{"compound": "CoSc4", "space_group": "#87", "method": "GAM", "E_form [eV/atom]": -0.01}
{"compound": "YU3Bi4", "space_group": "Pm-3m", "method": "HSE06", "E_form [eV/atom]": -0.85}
{"compound": "Bi2GaZr3TaHf2", "space_group": "#38", "method": "LDA", "E_form [eV/atom]": -0.35}
{"compound": "Pb8Sc3Zr5", "space_group": "#8", "method": "SCAN", "remark": "doubtful: it includes the strain energy of another functional's geometry", "E_form [eV/atom]": -0.36}
{"compound": "Al4Fe3VMn4Ti4", "space_group": "#215", "method": "AM05", "remark": "doubtful: it includes the strain energy of another functional's geometry", "E_form [eV/atom]": -0.25}
{"compound": "PdSiGe2P2", "space_group": "#1", "method": "WC", "remark": "doubtful: it includes the strain energy of another functional's geometry", "E_form [eV/atom]": -0.24}
{"compound": "InCuRhZr", "space_group": "#216", "method": "WC", "remark": "doubtful: it includes the strain energy of another functional's geometry", "E_form [eV/atom]": -0.46}
{"compound": "Ba2NaO6I", "space_group": "#225", "method": "r2SCAN", "E_form [eV/atom]": -2.10}
{"compound": "ZrGeSeTe3", "space_group": "Cmc21", "method": "r²SCAN-L", "remark": "doubtful: it includes the strain energy of another functional's geometry", "E_form [eV/atom]": -0.67}
{"compound": "Cd4MgS5", "space_group": "#119", "method": "PBEsol", "E_form [eV/atom]": -0.80}
{"compound": "VMgO3", "space_group": "#63", "method": "MS0", "remark": "doubtful: it includes the strain energy of another functional's geometry", "E_form [eV/atom]": -2.82}
{"compound": "YPdGa", "space_group": "Pnma", "method": "PET-MAD-S 1.6 (machine-learned potential)", "E_form [eV/atom]": -0.97}
{"compound": "TlLaSSe", "space_group": "#160", "method": "LDA", "remark": "doubtful: it includes the strain energy of another functional's geometry", "E_form [eV/atom]": -1.44}
{"compound": "HgAg2GeSSe3", "space_group": "#8", "method": "PBEsol", "E_form [eV/atom]": -0.19}
{"compound": "HfZrTiN2", "space_group": "Cm", "method": "PBEsol", "E_form [eV/atom]": -1.66}
{"compound": "CuAgZnSiS4", "space_group": "Pc", "method": "HSE06", "E_form [eV/atom]": -0.64}
{"compound": "Ru2ScGe2", "space_group": "#139", "method": "HSE06", "E_form [eV/atom]": -0.66}
{"compound": "YScAsTe", "space_group": "R3m", "method": "optPBE-vdW", "remark": "doubtful: it includes the strain energy of another functional's geometry", "E_form [eV/atom]": -1.42}
{"compound": "IrRhCoCu", "space_group": "P3m1", "method": "r2SCAN", "E_form [eV/atom]": 0.02}
{"compound": "Cu2NiCo4", "space_group": "#160", "method": "PBEsol", "E_form [eV/atom]": 0.08}
{"compound": "Ba8S7O", "space_group": "P-3m1", "method": "SevenNet-l3i5 (machine-learned potential)", "E_form [eV/atom]": -2.05}
{"compound": "SnRuVTi", "space_group": "#216", "method": "r2SCAN", "E_form [eV/atom]": -0.50}
{"compound": "La8P3NS3", "space_group": "#166", "method": "r2SCAN", "E_form [eV/atom]": -1.91}
{"compound": "Zn2MgK3As3O12", "space_group": "#5", "method": "r2SCAN", "E_form [eV/atom]": -1.86}